crystal, space group, system, functional, remark, result
SrRh2Sn2, I4/mmm, "(100) surface, 4.4 Å film", r2SCAN, -, average nearest-neighbor distance 2.717 Å; film thickness t from the outermost nuclear positions 3.015 Å; closest atom–atom distance 2.609 Å
CsTlCu2Cl4, I222, "(100) surface, 18.4 Å film", r2SCAN, -, average nearest-neighbor distance 2.416 Å; film thickness t from the outermost nuclear positions 17.28 Å; closest atom–atom distance 2.100 Å
Ag5 Au6 Ge1, C2/m, "(010) facet, 4.3 Å thick", r2SCAN, -, average nearest-neighbor distance 2.818 Å; film thickness t from the outermost nuclear positions 2.822 Å; closest atom–atom distance 2.786 Å
Cl6 Cs2 Mn1 Tl1, Fm3̄m, "(110) facet, 11.2 Å thick", r2SCAN, -, average nearest-neighbor distance 2.692 Å; film thickness t from the outermost nuclear positions 10.55 Å; closest atom–atom distance 2.265 Å
Mn8Si, I4/mmm, "(110) surface, 20.8 Å film", PBEsol, doubtful, average nearest-neighbor distance 2.385 Å; film thickness t from the outermost nuclear positions 19.43 Å; closest atom–atom distance 2.345 Å
SrYCuS3, P21/m, "(010) surface, 3.9 Å film", r2SCAN, -, average nearest-neighbor distance 2.471 Å; film thickness t from the outermost nuclear positions 3.219 Å; closest atom–atom distance 2.247 Å
TiTaMnIr, F-43m, "(110) surface, 8.7 Å film", PBEsol, -, average nearest-neighbor distance 2.546 Å; film thickness t from the outermost nuclear positions 6.657 Å; closest atom–atom distance 2.385 Å
C1 Ga1 Ti3, P4/mbm, "(100) facet, 5.8 Å thick", r2SCAN, -, average nearest-neighbor distance 2.154 Å; film thickness t from the outermost nuclear positions 4.973 Å; closest atom–atom distance 1.951 Å
2H-TaS₂, -, "ultrathin sheet, 1-layer slab", r2SCAN+D3(BJ), -, average nearest-neighbor distance 2.470 Å; thickness t measured between outermost atomic centres 3.104 Å; lattice parameter a 3.328 Å
Nb2WTiO8, Cmmm, "(010) surface, 10.3 Å film", r2SCAN, -, average nearest-neighbor distance 1.933 Å; film thickness t from the outermost nuclear positions 9.460 Å; closest atom–atom distance 1.803 Å
NaPdTl2F6, I4/mmm, "(100) surface, 8.9 Å film", r2SCAN, -, average nearest-neighbor distance 2.202 Å; film thickness t from the outermost nuclear positions 8.509 Å; closest atom–atom distance 1.937 Å
Hf5 In3, P4/mmm, "(110) facet, 10.9 Å thick", r2SCAN, -, average nearest-neighbor distance 3.050 Å; film thickness t from the outermost nuclear positions 9.039 Å; closest atom–atom distance 3.009 Å